Simulation summary

An In atom (neighbours O at 2.01, 2.05, 2.18 and 2.28 Å; nearest metal Ga at 2.94 Å; 5.08 Å from the defect) at an O vacancy holding one H (charge 0; as H on metal; the missing O was bonded to 2 Ga and 1 Zn; nearest metals Ga at 1.7 Å, Zn at 2.0 Å, Ga at 2.3 Å, Zn at 3.0 Å and Zn at 3.4 Å) in underdense amorphous InGaZnO4 of density 5.24 g/cm³ was studied in LAK on r2SCAN geometries (remark: not checked against measurements; a learned potential made the glass; it may ionize in a larger cell; the isotropic part lacks core polarization; this form is never the stable one in HSE06), where its isotropic ¹¹⁵In hyperfine coupling equals 1454 MHz, its principal ¹¹⁵In hyperfine value (smallest in size) equals 1385 MHz, its principal ¹¹⁵In hyperfine value (middle in size) equals 1392 MHz and its principal ¹¹⁵In hyperfine value (largest in size) equals 1585 MHz.